First-principles data

* Sr2Sc2O5 in No. 12: r²SCAN mean bond length between the Sr site and its 7 nearest neighbours 2.637 Å